Computed values

Q: What does r2SCAN give for the bcc Mo(110) / D513 Pd2Al3(11-20) junction (layers listed bottom to top, 11:2 commensurate supercell, up to 0.6% strain, close-packed directions misaligned by 8° between successive crystals) (remark: an idealized interface)?
A: The areal Bader charge density of the bottom Mo is -1.3 e/nm² and the net Bader charge per area of the upper Pd2Al3 is 1.3 e/nm².

Task: estimate the HSE06 on r²SCAN geometries result for the O atom (of those within 4 Å) whose 1s level changes most at an O vacancy (charge +2) in a-InGaZnO4 (remark: such values missed their lab check; a learned potential made the glass; some sites include a lasting rearrangement of the glass).
Answer: size of the quadrupole coupling C_Q of ¹⁷O (mean over the 9 sites where it's bonded to 2 In, 1 Ga and 1 Zn) 2.90 MHz, average absolute ¹⁷O quadrupole coupling constant C_Q for the 6 sites where O is bonded to 3 In and 1 Ga 3.10 MHz, average absolute ¹⁷O quadrupole coupling constant C_Q for the 4 sites where O is bonded to 3 In and 1 Zn 2.66 MHz, average absolute ¹⁷O quadrupole coupling constant C_Q for the 6 sites where O is bonded to 1 In and 2 Ga 5.82 MHz, size of the quadrupole coupling C_Q of ¹⁷O (mean over the 6 sites where it's bonded to 1 In, 1 Ga and 1 Zn) 5.59 MHz and size of the quadrupole coupling C_Q of ¹⁷O (mean over the 9 sites where it's bonded to 1 In, 1 Ga and 2 Zn) 2.83 MHz

Task: estimate the HSE06 on r²SCAN+rVV10 geometries result for the polar Pca2₁ phase of HfO2 with 6.25 cat.% Si ((001) film, -1% biaxial strain, Hf30Si2O64 SQS cell, homogeneous polarization switching with polar and spacer layers interchanged).
Answer: calculated band gap (at the transition state) 6.31 eV

Task: estimate the transition-state theory on rev-vdW-DF2//r²SCAN+rVV10 result for the reaction O-H* + MoO2Cl2 → O-MoO2Cl* + HCl at a full inhibitor layer of methanesulfonic acid (bound by MeSO3H + OH* → CH3SO3* + H2O; 3.6 per nm²) on amorphous Al2O3 with 7.2×10¹⁴ OH/cm² (supercell area 1.11 nm², p_gas = 10 Pa) (remark: not checked against measurements; one patch of a glass that a learned potential made; the slab has a lower form; with estimated vibrations).
Answer: base-10 logarithm of the unimolecular rate constant from the adsorbed state in s⁻¹ at 400 °C -0.9

Q: What does transition-state theory on rev-vdW-DF2//r²SCAN+rVV10 give for the reaction N-H* + Hf(OiPr)4 → N-Hf(OiPr)3* + iPrOH (Hf(OiPr)4 = tetraisopropoxohafnium) at a full inhibitor layer of acetic acid (bound by AcOH + NH2* → C2H3O2* + NH3; 4.3 per nm²), less one molecule per cell, on a-Si3N4 with 4.3 NH2/nm² and 4.3 NH/nm² (supercell area 1.16 nm², p_gas = 10 Pa) (remark: not checked against measurements; crowded by its periodic images; its edge-sharing tetrahedra may be unusually reactive; one patch of a glass that a learned potential made; the slab has a lower form; with estimated vibrations)?
A: The log10 of the net rate per site in s⁻¹ at 150 °C, for this reaction in the absence of competing ones is -7.0, the log10 of the net rate per site in s⁻¹ at 250 °C, for this reaction in the absence of competing ones is -6.9 and the log10 of the net rate per site in s⁻¹ at 350 °C, for this reaction in the absence of competing ones is -6.8.

Q: What does PBEsol ΔSCF on HSE06 geometries give for a Si atom (bonded to 3 Si at 2.34 to 2.39 Å and 1 As at 2.42 Å; bonded to the added As; 2.0 Å into the Si0.75Ge0.25 from the interface) at a Si dangling bond (backed by three Si) with As in place of the Si (charge 0; 0.6 Å into the Si0.75Ge0.25 from the interface) in a stack of SiO2 on Si0.75Ge0.25(001) pseudomorphic to Si (remark: atoms' shifts narrowly missed their lab check; one small model of the interface; the alloy is an ordered stand-in; the frozen core made Si's shifts 12% too large in test molecules)?
A: The Si 2p binding energy shift referenced to the average in the interior of defect-free Si0.75Ge0.25 is 0.18 eV, the initial-state contribution to the Si 2p core-level shift relative to the mean line position inside defect-free Si0.75Ge0.25 is 0.14 eV and the screening contribution to the Si 2p core-level shift, referenced to the average inside the Si0.75Ge0.25 without the defect is 0.04 eV.

Q: What does HSE06 on r²SCAN geometries give for a Zn atom (bonded to 4 O at 1.92 to 2.03 Å) in amorphous 1:3:2 indium-gallium-zinc oxide (undefected host, quenched structure no. 7) (remark: such values missed their lab check; a learned potential made the glass)?
A: The nuclear quadrupole coupling constant C_Q of ⁶⁷Zn is 25.0 MHz.

Task: estimate the PBE0-D3(BJ)//ωB97X-D3(BJ) result for the gas-phase ion-pair formation e⁻ + W(CO)5(CNMe) → W(CO)5⁺ + CNMe⁻ (as loosely held pieces) + e⁻ (CNMe: methyl isocyanide) (remark: not checked against measurements).
Answer: 0 K thermochemical threshold energy 10.94 eV

Task: estimate the scalar-relativistic CCSD(T) result for an isolated system of one neutral vanadium atom and one neutral technetium atom (lowest-lying state found, measured from the free-atom dissociation limit) (remark: not checked against measurements).
Answer: V(r = 0.7 Å) 524.7 eV, V(r = 0.8 Å) 290.6 eV, V(r = 0.9 Å) 164.3 eV, V(r = 1 Å) 93.88 eV and V(r = 1.1 Å) 52.81 eV

Task: estimate the ωB97M-V//ωB97X-D3(BJ) result for gaseous BrF4 (name: bromine tetrafluoride).
Answer: weight of Br-centered 4p orbitals in the relaxed anion's excess-electron orbital 54 %, weight of F-centered 2p orbitals in the relaxed anion's excess-electron orbital 45 % and RMS radius of the excess-electron orbital in the relaxed anion 1.6 Å

Task: estimate the rev-vdW-DF2 result for H2 adsorbed on Si-terminated CoSi2(111) precovered with 16.1 Si per nm² (1.12 nm² cell).
Answer: net Bader charge of the adsorbate -0.01 e, adsorption-induced work function shift Δφ -0.01 eV and highest harmonic vibrational frequency of the adsorbate 4274 cm-1

Q: What does ωB97M-V//r²SCAN+rVV10 give for the reaction O-Zr(C5H5)(NMe2)2* + H2O → O-Zr(C5H5)(NMe2)(OH)* + HNMe2 (co-reactant's ligand exchange; following O-H* + ZrCp(NMe2)3 → O-Zr(C5H5)(NMe2)2* + HNMe2; the grafted Zr is bonded to one O of the surface) on α-cristobalite SiO2(101) with 4.9 single Si-OH groups per nm² (A = 1.63 nm² per surface cell) (remark: not checked against measurements)?
A: The adsorption energy prior to reaction, negative for binding is -0.65 eV, the ΔE_rxn from the separated reactants to the separated products is -0.65 eV, the pre-desorption reaction energy, from separated reactants to adsorbed products is -1.04 eV and the desorption energy of the gaseous product is 0.40 eV.

Q: What does r²SCAN+rVV10 give for La-substituted m-phase Hf0.5Zr0.5O2 (P21/c) with a La cation fraction of 6.25% and a compensating O-vacancy fraction of 1.56% (Hf15Zr15La2O63 SQS supercell, one configuration, matched to the polar phase's (111) plane at 0% biaxial strain, own lowest-energy orientation) (remark: the monoclinic phase is strongly distorted)?
A: The density is 8.304 g cm⁻³ and the effective IR-active phonon frequency is 326 cm-1.

Task: estimate the RPBE//rev-vdW-DF2 result for NiCp adsorbed on Al/Ni-terminated NiAl(110) precovered with 12.8 Al per nm² (in-plane cell area 0.94 nm²) (remark: the same calculation in rev-vdW-DF2 missed its lab check on clean surfaces).
Answer: formation energy E_f with respect to solid nickel and gaseous CH4 and H2 5.30 eV and adsorption energy penalty vs. the clean surface (positive = weaker binding) -0.86 eV

Q: What does r²SCAN+rVV10 give for (Zn, Zr)-codoped w-GaN with Zn on 25% and Zr on 25% of cation sites (no applied stress, one SQS realization with cell contents Ga24Zn12Zr12N48, uniformly poled (one domain)) (remark: not checked against measurements)?
A: The piezoelectric stress coefficient e33 is 2.74 C m⁻², the piezoelectric stress coefficient e31 is -0.57 C m⁻², the piezoelectric stress coefficient e15 is -0.28 C m⁻² and the piezoelectric stress constant e31,f of a clamped thin film is -2.20 C m⁻².

Q: What does r²SCAN+rVV10 give for the removal of one surface atom as Cu(g) on Cl-covered Cu(111) at a coverage of 9.1 Cl atoms/nm², starting from the clean surface (surface area of 0.66 nm² per cell) (remark: not checked against measurements; an upper bound)?
A: The minimum removal energy over the sites sampled, any ligands coming from the surface is 4.40 eV.